First-principles data

[r2SCAN+rVV10//rev-vdW-DF2] the reaction SiHCl3* → SiHCl2* + Cl* on Si-terminated NbSi2(10-12) precovered with 13.7 Si per nm², 1.53 nm² cell (remark: the same calculation in rev-vdW-DF2 missed its lab check on clean surfaces' barriers; the layer has a lower arrangement that the search missed): activation barrier from the adsorbed reactant = 0.83 eV, energy of the transition state relative to the gas-phase reactant = 0.35 eV
[G0W0@ωB97X-D3(BJ)//ωB97X-D3(BJ)] gaseous BCl2(NSi2H6), name: dichloro(disilylamino)borane: binding energy of occupied level 13 (counted from the highest, with levels of like energy grouped) = 18.7 eV, binding energy of occupied level 14 (counted from the highest, with levels of like energy grouped) = 19.0 eV